Simulation summary

r2SCAN+rVV10 run on clean Mo(110) surface, full inhibitor layer of pinacolborane (bound by HBpin → BC6H12O2* + ½ H2), surface cell area 1.54 nm², 2.6 molecules nm⁻² finished: mean Q_Bader of a molecule's largest adsorbed fragment = -0.60 e
HSE06-D3(BJ)//r2SCAN+rVV10 run on amorphous WO3 with 4.1 OH/nm² (model of the native oxide on W), reaction O-H* + MoCl5 → O-MoCl4* + HCl, 1.46 nm² of surface per supercell (remark: not checked against measurements; one patch of a glass that a learned potential made) finished: annealed-surface reaction energy, separated reactants to separated products = -0.67 eV
transition-state theory on optB88-vdW//r2SCAN+rVV10 run on clean Cu(111) surface, HfCl4 adsorbed on a full inhibitor layer of benzoic acid (bound by PhCOOH → C7H5O2* + ½ H2; 5.4 per nm²), 1.48 nm² of surface per supercell (remark: not checked against measurements; with estimated vibrations) finished: log10(k_des/s⁻¹) for molecular desorption at 150 °C = 11.8, log10(k_des/s⁻¹) for molecular desorption at 250 °C = 12.7
r2SCAN+rVV10 run on clean Ru(0001) surface, full inhibitor layer of butylsilane (bound by SiH3(nBu) → SiC4H10* + H2), surface cell area 1.57 nm², 6.3 molecules nm⁻² finished: mean Q_Bader of a molecule's largest adsorbed fragment = 0.41 e